First-principles data

Ga4BiSb3 in I-42m, No. 121; Meep, on r²SCAN; wire grid polarizer contrast ratio at 365 nm: 58.8 dB; wire-grid polarizer transmittance at 365 nm: 57 %
SrRhAl3Si3 in Pmm2, No. 25; Meep, on r²SCAN; wire grid polarizer contrast ratio at 365 nm: 35.1 dB; wire-grid polarizer transmittance at 365 nm: 65 %
YBeSi in P6_3/mmc, No. 194, gap: HSE06, wavelength: 365, period: 100, width: 30, height: 150; Meep, on PBEsol; wire grid polarizer contrast ratio at 365 nm: 23.9 dB; wire-grid polarizer transmittance at 365 nm: 67 %
MoRe4N3 in P-6m2, No. 187; Meep, on r²SCAN; wire grid polarizer contrast ratio at 365 nm: 58.9 dB; wire-grid polarizer transmittance at 365 nm: 59 %
TaGeAs in Pnma; Meep, on r²SCAN; wire grid polarizer contrast ratio at 365 nm: 54.8 dB; wire-grid polarizer transmittance at 365 nm: 57 %
orthorhombic palladium disulfide; Meep, on r²SCAN; wire grid polarizer contrast ratio at 365 nm: 22.6 dB; wire-grid polarizer transmittance at 365 nm: 67 %
AgSi2P3 in Cmc2_1, No. 36, gap: HSE06, wavelength: 365, period: 100, width: 30, height: 150; Meep, on r²SCAN with the gap of HSE06; wire grid polarizer contrast ratio at 365 nm: 40.0 dB; wire-grid polarizer transmittance at 365 nm: 63 %
NaFe2PtO4 in P-3m1; Meep, on r²SCAN+U; wire grid polarizer contrast ratio at 365 nm: 15.7 dB; wire-grid polarizer transmittance at 365 nm: 69 %
Mn15WO32 in Fmmm, No. 69, gap: HSE06, wavelength: 365, period: 100, width: 30, height: 150; Meep, on r²SCAN+U; wire grid polarizer contrast ratio at 365 nm: 20.7 dB; wire-grid polarizer transmittance at 365 nm: 70 %
Li2MgCdBi2 in P-4m2, No. 115, gap: own, wavelength: 365, period: 100, width: 30, height: 150; Meep, on r²SCAN+rVV10; wire grid polarizer contrast ratio at 365 nm: 59.9 dB; wire-grid polarizer transmittance at 365 nm: 57 %
Ti2FeNiAs2 in I-42d; Meep, on r²SCAN with the gap of HSE06; wire grid polarizer contrast ratio at 365 nm: 45.2 dB; wire-grid polarizer transmittance at 365 nm: 61 %
Bi2Se2S in Pnma, No. 62; Meep, on r²SCAN with the gap of HSE06; wire grid polarizer contrast ratio at 365 nm: 54.2 dB; wire-grid polarizer transmittance at 365 nm: 56 %